Computed values

* SnSi3 (space group P2/m), (100) surface, 22.8 Å film, hydrogen-capped: r2SCAN surface energy relative to the bulk and H2 molecules 0.244 J/m²
* Cu3Sn (space group P63/mmc), (0001) surface, 8.5 Å film: r2SCAN work function 4.51 eV